Simulation summary

Ba2CuScO4 (P4/mmm) was studied in r2SCAN, where its constant-volume specific heat capacity at 298 K equals 0.378 J/g·K.

WZrMgO6 (P42nm) was studied in r2SCAN, where its vibrational Helmholtz energy A_vib at 50 K equals 70 meV per atom, its vibrational Helmholtz energy A_vib at 100 K equals 69 meV per atom, its vibrational Helmholtz energy A_vib at 200 K equals 61 meV per atom, its vibrational Helmholtz energy A_vib at 298 K equals 45 meV per atom, its vibrational Helmholtz energy A_vib at 600 K equals -36 meV per atom and its vibrational Helmholtz energy A_vib at 1000 K equals -200 meV per atom.

BaS3O9 (P21) was studied in r2SCAN (remark: signs depend on the cell's orientation), where its clamped-ion electro-optic coefficient r22 equals 1.12 pm/V, its clamped-ion electro-optic coefficient r32 equals -0.52 pm/V, its clamped-ion electro-optic coefficient r43 equals -0.50 pm/V, its clamped-ion electro-optic coefficient r61 equals 0.43 pm/V, its clamped-ion electro-optic coefficient r12 equals 0.42 pm/V and its clamped-ion electro-optic coefficient r41 equals -0.02 pm/V.

CsCl-type IrSc was studied in r2SCAN, where its pressure coefficient of the highest-frequency mode equals 2.5 cm-1/GPa, its mode Grüneisen parameter of the highest-frequency phonon equals 2.16, its γ_min for phonon modes with ω ≥ 50 cm-1 equals 2.16 and its bulk modulus B equals 180 GPa.